DFT results

Q: What does r²SCAN with a full core hole give for an O atom (neighbours Ga at 1.80 Å (which has 4 O), Ga at 1.81 Å (4 O), Ga at 2.03 Å (6 O)) in amorphous In-Ga-Zn oxide (In:Ga:Zn = 1:4:1) (defect-free, quenched sample 6, 1 eV broadening, energy scale calibrated to ZnO's measured peak) (remark: not checked against measurements; a learned potential made the glass)?
A: The O K-edge XAS peak cross-section (1st of 2 peaks) is 1.35 Mb and the X-ray absorption cross-section σ at the 2nd of 2 O K-edge peaks is 0.82 Mb.

Q: What does r²SCAN with half a core hole give for an O atom (neighbours Zn at 1.94 Å (which has 4 O), Zn at 1.97 Å (4 O), Zn at 2.03 Å (4 O), Zn at 2.07 Å (5 O)) in amorphous Ga-Zn-O with Ga:Zn = 1:5 (defect-free, quenched sample 4, 1 eV broadening, energy scale calibrated to ZnO's measured peak) (remark: not checked against measurements; a learned potential made the glass)?
A: The O K-edge XAS peak cross-section (1st of 3 peaks) is 1.03 Mb, the X-ray absorption cross-section σ at the 2nd of 3 O K-edge peaks is 1.25 Mb and the σ_abs at the 3rd of 3 O K-edge peaks is 0.51 Mb.